Simulation summary

Crystal & Symmetry & Case & Theory & Remark & Result \\
\hline
SrSc2SiO6 & P-1 & - & DFT (r2SCAN) & - & density 3.92 g/cm³; energy above competing phases 39 meV/atom; cohesive energy 6.68 eV/atom \\
As5 La3 Mo1 & P2$_{1}$/c & - & r2SCAN+rVV10 & - & energy of formation -1.23 eV/atom \\
Cu8 Ge1 O16 Si3 & P$\bar{4}$m2 & - & r2SCAN+U & - & volume 10.3 Å³/atom \\
S4 Sn1 Te1 & P2/c & - & DFT (r2SCAN) & - & energy of formation -0.18 eV/atom \\
Al3V3Si2B2O16 & P1 & - & hybrid DFT (HSE06) & - & calculated least direct gap 2.91 eV; density 4.24 g/cm³; energy above competing phases 100 meV/atom \\
BiCuInSe4 & R-3m & - & r2SCAN+rVV10 & - & energy of formation -0.43 eV/atom \\
chalcopyrite BeSiAs$_{2}$ & - & (102)-oriented surface & r2SCAN+rVV10 & - & surface energy 1.20 J/m2 \\
Cd5 Fe1 Mg2 O16 Sn4 & P2 & - & r2SCAN+U & - & net moment 0.00 μB/atom \\
IrWSe5 & P21 & - & r2SCAN+rVV10 & - & net moment 0.00 μB/atom \\
CuCoIn2Se5 & P1 & - & r2SCAN+rVV10 & - & volume 23.6 Å³/atom \\
Nb1 Sb2 Th2 Zr1 & Immm & - & DFT (PBEsol) & - & density 9.75 g/cm³; energy above competing phases 55 meV/atom; states at Fermi level 0.72 per eV per atom \\
Ag1 Ni1 O3 & Cmmm & - & DFT (r2SCAN) & - & resistivity times mean free path 37.7 10⁻¹⁶ Ω m²; resistivity times mean free path, along the best axis 30.5 10⁻¹⁶ Ω m²; resistivity times mean free path, along the worst axis 43.8 10⁻¹⁶ Ω m²; spin polarisation of the current, negative for the minority spin 98 % \\
As2 Be2 Cl1 Li3 & I4/mmm & - & DFT (r2SCAN) & - & volume 15.3 Å³/atom \\
Co1 Mn1 O4 Zn2 & Pm & - & r2SCAN+U & - & net moment 0.00 μB/atom \\
B6 F40 Mg3 Si4 & P$\bar{3}$ & - & G₀W₀@r2SCAN, before the exciton & - & calculated band gap by G0W0, before the exciton 13.94 eV \\
As2 O9 V3 & P2$_{1}$ & - & r2SCAN+U & - & density 4.18 g/cm³; energy above competing phases 40 meV/atom \\
Bi1 Sc2 Te1 & P6$_{3}$/mmc & (10$\bar{1}$1)-oriented surface & DFT (r2SCAN) & - & surface energy 0.75 J/m2 \\
Fe3 O6 W1 & R$\bar{3}$ & - & r2SCAN+U & the magnetic order is undecided & largest atomic moment 3.41 μB; magnetisation 0.00 T; lead of parallel spins over the best other order -4 meV per magnetic atom \\
Al1 F3 Mn2 O2 & Pca2$_{1}$ & - & r2SCAN+U & - & largest atomic moment 4.21 μB; magnetisation 0.00 T; lead of parallel spins over the best other order -17 meV per magnetic atom \\
Ge1 Rh2 S5 & P$\bar{6}$m2 & - & r2SCAN+rVV10 & - & density 5.21 g/cm³; energy above competing phases 259 meV/atom; cohesive energy 4.18 eV/atom; states at Fermi level 0.24 per eV per atom \\
Hg1 P1 Rb2 & R$\bar{3}$m & - & DFT (r2SCAN) & - & energy of formation -0.40 eV/atom \\
Ca2 O1 Se1 & Cmcm & - & DFT (r2SCAN) & - & density 3.46 g/cm³; energy above competing phases 76 meV/atom; cohesive energy 5.08 eV/atom \\
Co3 O5 Te1 & I4/mmm & - & r2SCAN+U+rVV10 & the magnetic order is undecided & largest atomic moment 2.60 μB; magnetisation 0.00 T; size of the spin polarisation at Fermi level 0.00 %; lead of parallel spins over the best other order -21 meV per magnetic atom \\
Bi2NiMnO6 & C2/c & - & r2SCAN+U & - & density 8.87 g/cm³; energy above competing phases 15 meV/atom \\